formula; space group; system; method; remark; result
tetragonal ordered Ge0.75Si0.25; P-4m2, No. 115; +4.5% strain applied along the [001] axis; GGA-PBEsol; -; elastic Debye temperature 391.4 K
tetragonal TaRuNiAl; P4mm, No. 99; -; GGA-PBE; doubtful: it includes the strain energy of another functional's geometry; formation energy -0.45 eV/atom